Simulation summary

formula  space group  functional  remark  result  measured
lithium chloride  Pm-3n, No. 223  DFT (PBE)  -  formation energy -1.85 eV per atom  LiCl (NaCl structure, Fm-3m): formation enthalpy = -96 kcal/mol (298 K)
BEuIr3  Fd-3m, No. 227  DFT (r2SCAN)  -  net magnetization 1.25 μB per atom  -
KTl  Cmce, No. 64  DFT (r2SCAN)  -  net magnetization 0.00 μB per atom  -
AgHoSe2  I-42d, No. 122  hybrid DFT (HSE06)  4f levels left out  theoretical electronic band gap 2.78 eV  -